Simulation summary

[DFT (PBEsol)] CaAuCuGe2 (I-4m2): C33 = 153.8 GPa, C44 = 13.72 GPa, isotropic Poisson ratio (VRH) = 0.380, longitudinal wave velocity of the polycrystalline aggregate = 3.811 km/s, polycrystalline shear wave velocity = 1.678 km/s, Debye temperature ΘD from the average sound velocity = 213.1 K
[DFT (r2SCAN)] CdHgS2 (I-42d): mean atomic volume = 26 A^3/atom
[DFT (r2SCAN)] GeSi7C8 (P-4m2): hole effective mass (harmonic mean over directions) = 0.499 m₀
[hybrid DFT (HSE06)] ZrPt3Si2 (P6/mmm), in the ZrCo3Si2 lattice: computed electronic band gap = 0.0 eV
[hybrid DFT (HSE06)] Pb2GeSiO8 (C2/m), in the Sn2GeSiO8 lattice (remark: doubtful: a control may not isolate what it is meant to, or may not be quite as described): computed electronic band gap = 2.3 eV
[BLYP] In4AlPSb4 (R3m), in the Ga4AlPSb4 lattice: electronic density of states near the Fermi level (within about 0.2 eV) = 0.030 states/eV per atom
[GW (G0W0 from r2SCAN)] BeAgAuGeS4 (I-4): computed Eg^dir = 1.541 eV
[r2SCAN+rVV10] Mg3GaO (Pm-3m): electronic density of states near the Fermi level (within about 0.2 eV) = 0.262 states/eV per atom, intraband plasma frequency ωp (isotropic average) = 6.019 eV, orientation-averaged ρλ product = 12.63 10⁻¹⁶ Ω m²
[hybrid DFT (HSE06)] GaSe (Pnnm): computed electronic band gap = 1.9 eV [experiment: GaSe (β): band gap 2.1 eV (single crystal)]
[DFT (PBEsol)] CaLa2TiO6 (C2/m): conduction-band effective mass = 1.42 m₀
[DFT (r2SCAN)] K3ZnF6 (P-1), -1.5% biaxial strain in the (001) plane: lowest ω_opt(Γ) (< 0 if imaginary) = 48.42 cm^-1
[optB86b-vdW+U] GdSnC (P4/nmm), in the GdSnO lattice: net magnetization = 2.3 Bohr magnetons per atom
[PET-OMat-S (machine-learned potential)] CuZrGe (I4/mmm): C44 = 59.28 GPa, isotropic Poisson ratio (VRH) = 0.263, longitudinal wave velocity of the polycrystalline aggregate = 5.394 km/s, polycrystalline shear wave velocity = 3.058 km/s, Debye temperature ΘD from the average sound velocity = 397.1 K
[hybrid DFT (HSE06)] CaCu4P2 (R-3m), +1% biaxial strain in the (0001) plane: computed electronic band gap = 0.0 eV
[hybrid DFT (HSE06)] GaAl3BAs5 (R3m), -0.75% isotropic strain within the (0001) plane: mean atomic volume = 21 A^3/atom
[r2SCAN+D3(BJ)] LiTaIrAl (F-43m): conduction-band effective mass = 0.33 m₀